Simulation summary

LaMoNaNiO6 [R3, #146] (element: Na) was studied in r2SCAN+U, where its average voltage for complete sodium deintercalation equals 4.53 V.